bare Cu(111) surface, tetrakis(dimethylamido)zirconium adsorbed on a full inhibitor layer of acetic acid (bound by AcOH → C2H3O2* + ½ H2; 6.7 per nm²), 1.48 nm² supercell, gas pressure 10 Pa | transition-state theory on r2SCAN+rVV10 (remark: not checked against measurements; with estimated vibrations) | log10(θ) at adsorption-desorption equilibrium for the intact molecule, 250 °C, reactions ignored -10.2
AlEt3 adsorbed on dried amorphous SiO2, with strained, exposed Si and 1.4 free OH per nm², coverage 0.69 per nm², reacted: split into AlC4H10 (on O) and C2H5 (on Si), 1 Al-C bond opened | r2SCAN+rVV10 (remark: this method missed its lab check; one small patch, and a learned potential made the glass; counts from the monomer, though the vapour can be largely dimers; the surface is metastable, as it has a lower form; other products may be lower) | reactive chemisorption energy, gas-phase reference (negative = exothermic) -4.01 eV
monoclinic hafnium(IV) oxide (No. 14), Co interstitial defect, spin magnetic moments of 1 and 2 μB in charge states +2 and +1, respectively | DD-r2SCAN (remark: a lower electronic state was found; the host also self-traps holes; such values missed their lab check) | PL FWHM (0 K, hole capture, initial charge +1) 0.60 eV
Si-terminated hexagonal MoSi2(10-11) with adsorbed (CH3)3CNH | optB88-vdW//rev-vdW-DF2 (remark: the same calculation in rev-vdW-DF2 missed its lab check) | energy of formation from CH4(g), NH3(g) and H2(g) 1.18 eV
H atom transfer from adsorbed C2H5 to the Si-terminated Mo3Si(110) surface, leaving C2H4* | RPBE//rev-vdW-DF2 (remark: not checked against measurements) | reaction energy E_rxn, non-interacting separate adsorbates 0.97 eV
a Si dangling bond (backed by three Si) near the interface of SiO2 on Si(001) (model 3), 0.8 Å into the Si from interface 2, total charge 0, reaction: Si• + H2 → Si-H + H | r2SCAN+rVV10 (remark: one path at one site in one model; the end was held apart, and is no minimum; a doubtful saddle; no saddle lies above both ends; the same calculation in HSE06 missed its lab check) | barrier height for the reverse reaction 0.00 eV
the gas-phase dissociative ionization e⁻ + SiHFClI → SiHClI + F⁺ + 2 e⁻ | r2SCAN-D4//ωB97X-D3(BJ) (remark: not checked against measurements) | E_th (thermochemical, 0 K) 23.83 eV
Σ97 (5 5 12)[1-10] symmetric tilt grain boundary in bcc Mo | PBEsol (remark: not checked against measurements) | interfacial work of separation 5.14 J/m^2
amorphous Al2O3 with 7.2 OH per 100 Å² of surface, reaction O-H* + MoOCl4 → O-MoOCl3* + HCl at a full inhibitor layer of acetic acid (bound by AcOH + OH* → C2H3O2* + H2O; 5.4 per nm²), less one molecule per cell,, 1.11 nm² supercell, gas pressure 10 Pa | transition-state theory on rev-vdW-DF2//r2SCAN+rVV10 (remark: not checked against measurements; a surface atom is drawn up, over an unknown barrier; an unconfirmed saddle; one patch of a glass that a learned potential made; the reference layer relaxed to a lower form; the slab has a lower form; with estimated vibrations) | common logarithm of the net per-site reaction rate in s⁻¹ at 250 °C, competition from other reactions ignored -9.2 | common logarithm of the net per-site reaction rate in s⁻¹ at 400 °C, competition from other reactions ignored -7.1 | common logarithm of the net per-site reaction rate in s⁻¹ at 550 °C, competition from other reactions ignored -5.7
Ti(N(CH3)2)(NH3) on the mixed N/Ti termination of TiN(100) | RPBE//rev-vdW-DF2 (remark: the same calculation in rev-vdW-DF2 missed its lab check) | energy of formation from Ti(s), CH4(g), NH3(g) and H2(g) 2.74 eV
metal-insulator-metal stack (amorphous SiO2, TiN(001) electrodes, O excess of 1.7 atoms/nm²), Ti atom (bonded to 1 O at 2.00 Å and 5 N at 2.08 to 2.28 Å; in the electrode's outer plane) in a stack | PBEsol ΔSCF on r2SCAN geometries (remark: atoms' shifts narrowly missed their lab check; one small model of the interface) | Ti 2p3/2 XPS peak position in binding energy (E_F = 0, calibrated to one measured peak) 456.21 eV | Ti 2p core-level shift relative to the mean binding energy inside the electrode 0.67 eV | Ti 2p core-level shift in the initial-state approximation, referenced to the mean line inside the electrode 0.77 eV | final-state relaxation contribution to the Ti 2p binding-energy shift with respect to the average line inside the electrode -0.10 eV
amorphous InGaZnO4 of low density (4.75 g/cm³), In atom (neighbours O at 2.08, 2.11, 2.27 and 2.39 Å; nearest metal Ga at 3.07 Å; 2.01 Å from the defect) with the most spin in its sphere at an O vacancy (charge +1; the missing O was bonded to 3 In and 1 Ga; nearest metals In at 2.0 Å, In at 2.3 Å, In at 2.5 Å, Ga at 2.7 Å and Zn at 3.5 Å) | LAK on r2SCAN geometries (remark: a learned potential made the glass; this form is never the stable one in HSE06) | s-like net spin within the atom's PAW radius 0.129 electrons | p-orbital spin population in the atom's PAW sphere 0.077 electrons | d-orbital spin population in the atom's PAW sphere 0.001 electrons
amorphous 1:3:6 indium-gallium-zinc oxide, Ga atom (bonded to 4 O; 3.96 Å from the defect) at an O vacancy holding one H (charge -1; as H on metal; the missing O was bonded to 1 Ga and 3 Zn; nearest metals Zn at 1.4 Å, Zn at 1.4 Å, Zn at 1.6 Å, Zn at 3.4 Å and Zn at 3.4 Å) | r2SCAN (remark: not checked against measurements; a learned potential made the glass; metals trap two of the electrons, and in HSE06 such forms are almost never as stable as charge +1; without the cell's charged background, about 0.2 eV higher per unit of positive charge; with the core hole its sign may differ) | initial-state ΔBE(Ga 1s) vs. the Ga mean in the defect-free film -0.04 eV | Ga 1s BE shift (initial state only, same atom, defective minus pristine) -0.03 eV
amorphous Si3N4 with NH2 and NH (rearranged configuration), recoil ejection of NH from the surface, NH launched as a whole along the outward normal, its N having 2 bonds to surface Si and lying 2.12 Å below the outermost atom, 1.16 nm² surface cell, T = 0 K | r2SCAN (remark: a learned potential made the glass) | mean length of its N-Si bonds to the surface (before the kick) 1.75 Å | N-H bond length within the group (before the kick) 1.01 Å | total Bader charge of the group before recoil -1.51 e | QTAIM charge of the kicked N atom prior to the kick -1.97 e | average net atomic charge (Bader) per Si atom bonded to it before the recoil is applied 3.06 e
K6ZnBi5 (Pmmn), r2SCAN structure, axes a < c < b | PBEsol (remark: without dispersion, so weakly bound layers or chains may lie too far apart; its Fermi surface is small, so slight doping could change this greatly) | ballistic conductance per unit area across the (001) plane 0.00509 ×10¹⁵ S/m² | ballistic conductance per unit area across the (100) plane 0.0935 ×10¹⁵ S/m² | ballistic conductance per unit area across the (010) plane 0.00727 ×10¹⁵ S/m² | ballistic conductance per unit area across the (110) plane 0.0880 ×10¹⁵ S/m² | ballistic conductance per unit area across the (101) plane 0.0844 ×10¹⁵ S/m² | ballistic conductance per unit area across the (011) plane 0.00654 ×10¹⁵ S/m²
cubic NiAl (nickel monoaluminide) (No. 221), self-supporting film (orientation (100), thickness 0.72 nm), 5-atomic-layer slab, Al termination on both surfaces, ordered F overlayer adsorbed on the upper one at a coverage of 6.1 atoms/nm², 300 K, current ∥ [011] | RPBE on rescaled r2SCAN geometries (remark: not checked against measurements) | ballistic conductance per width G/W at -0.2 eV relative to the Fermi level 8.94 G₀/nm | ballistic conductance per width G/W at -0.1 eV relative to the Fermi level 8.50 G₀/nm | ballistic conductance per width G/W at +0.1 eV relative to the Fermi level 8.65 G₀/nm | ballistic conductance per width G/W at +0.2 eV relative to the Fermi level 9.27 G₀/nm
dissociative electron attachment to gas-phase Ru(C2H4)(CO) producing Ru(CO)⁻ and C2H4 | PBE0-D3(BJ)//ωB97X-D3(BJ) (remark: not checked against measurements; a ground state's spin is unsure) | E_th (thermochemical, 0 K) 0.45 eV
gas-phase dissociative ionization e⁻ + BMe2(iPr) → BMe(iPr) + CH3⁺ + 2 e⁻ | r2SCAN-D4//ωB97X-D3(BJ) (remark: not checked against measurements) | E_th (thermochemical, 0 K) 14.23 eV
gaseous OsOF, name: fluorooxoosmium | ωB97M-V//ωB97X-D3(BJ) | lowest-energy spin multiplicity 2
hexagonal La-Pd compound La7Pd3 (No. 186), r2SCAN-relaxed structure | PBEsol + Boltzmann transport with a constant mean free path (remark: the same calculation in r2SCAN missed its lab check) | ordinary R_H (B ∥ a, B → 0, 295 K) 2.99 ×10⁻¹⁰ m³/C | weak-field ordinary Hall constant at 295 K for a c-axis field (positive if hole-like) -13.8 ×10⁻¹⁰ m³/C | low-field ordinary Hall constant at 295 K, averaged over field directions (positive if hole-like) -2.61 ×10⁻¹⁰ m³/C
Mo at the (11-22)[1-100] symmetric tilt grain boundary in hcp Ru, dopant on Ru site, 4.23 dopant atoms/nm² | LAK + Landauer transport (remark: the same calculation in r2SCAN missed its lab check on pure metals' clean boundaries; may not be converged) | ΔRA relative to the clean boundary 0.123 fΩ m² | resistance–area product (RA) 0.517 fΩ m² | R̄ 46.6 % | Landauer G/A 0.9007 ×10¹⁵ S/m²
2H-tungsten(IV) sulfide, Cl interstitial defect | DD-RSH-CAM | nearest-neighbour Cl–S distance, charge state +1 1.91 Å | nearest-neighbour Cl–S distance, charge state -1 2.62 Å
gas-phase reaction SiH3N(C(CH3)(NCH(CH3)2))(CH(CH3)2) → CH3CH(CH3)NC(CH3)NC(CH3)CH3 + SiH4 | ωB97M-V//PBE0-D3(BJ) (remark: not checked against measurements) | ΔH_rxn at 298 K 133.1 kJ mol⁻¹
amorphous oxide of Ga and Zn in the atomic ratio 1:2, Ga atom (neighbours O at 1.85, 1.87 and 1.95 Å; nearest metal Zn at 2.81 Å; 1.97 Å from the defect) with the most spin in its sphere at an O vacancy holding one H (charge 0; as H on metal; the missing O was bonded to 2 Ga and 1 Zn; nearest metals Zn at 1.9 Å, Ga at 2.0 Å, Ga at 2.0 Å, Zn at 2.5 Å and Ga at 3.3 Å) | HSE06 on r2SCAN geometries (remark: a learned potential made the glass; it may ionize in a larger cell; this form is never the stable one in HSE06) | s-like net spin within the atom's PAW radius 0.125 electrons | p-orbital spin population in the atom's PAW sphere 0.112 electrons | d-orbital spin population in the atom's PAW sphere 0.013 electrons
gas-phase dissociation ZnEt(OtBu)⁻ → Zn(OtBu) + C2H5⁻ | ωB97M-V//ωB97X-D3(BJ) (remark: not checked against measurements; the ion is at best metastable) | reaction energy for dissociation at 0 K 3.09 eV
amorphous 1:1:2 indium-gallium-zinc oxide, In atom (neighbours O at 2.11, 2.12, 2.13, 2.16 and 2.21 Å; nearest metal Zn at 3.06 Å; 3.95 Å from the defect) at an O vacancy (charge +1; the missing O was bonded to 1 In and 2 Zn; nearest metals Zn at 1.7 Å, Zn at 2.2 Å, In at 2.2 Å, Zn at 2.8 Å and In at 3.2 Å) | LAK on r2SCAN geometries (remark: not checked against measurements; a learned potential made the glass; it may ionize in a larger cell; the isotropic part lacks core polarization; this form is never the stable one in HSE06) | ¹¹⁵In isotropic hyperfine coupling constant 90.0 MHz | principal value of A(¹¹⁵In) with the smallest magnitude 90.0 MHz | second-strongest principal hyperfine coupling to the indium-115 nucleus 90.0 MHz | principal value of A(¹¹⁵In) with the largest magnitude 92.0 MHz
Si(001)-2×1 with all other surface sites capped by H, band of the rock of SiH3 bonded to Ge (4 modes per cell) at the reacting site after the step Si2H6(g) → SiH3* + SiH3* (at the two atoms of one dimer (bare Ge and bare Ge)), 2.4 nm² supercell | PBEsol (remark: not checked against measurements; the product may have lower forms; rough, from few k-points) | IR intensity per cell summed over both in-plane directions 59 km/mol
gaseous LaCl3(OH2)⁺, doublet, cation of: aquatrichlorolanthanum | ωB97X-D3(BJ) | largest angle subtended at La by Cl and O 127 deg
Cl atom transfer from adsorbed AlBrCl2 to the Al-terminated Al3Ta(110) surface, leaving AlBrCl* | RPBE//rev-vdW-DF2 (remark: this method puts whole depositions too far uphill) | reaction energy E_rxn, non-interacting separate adsorbates 0.36 eV
Σ49 (853)[-111] symmetric tilt grain boundary in fcc Ir | r2SCAN | nearest-neighbour Ir–Ir spacing (minimum) 2.51 Å
rupture of the silicon–carbon bond of the low-k organosilicate model compound Si(OH)2F-CH3 by the F⁻ anion in an aqueous medium, 3 additional explicit water molecules, 1 M etchant, associative mechanism | r2SCAN-D4/SMD//B3LYP-D4 (remark: this method missed its lab check; the change with temperature is unreliable) | base-10 logarithm of the per-bond Eyring rate in s⁻¹ at 80 °C and an etchant concentration of 1 mol L⁻¹ -11.4
tetragonal TiAl (titanium monoaluminide) (No. 123), L10 structure, in tension along [001], other stresses relaxed | r2SCAN | Cauchy stress at 15% tensile strain 17.9 GPa | Cauchy stress at 17.5% tensile strain 20.8 GPa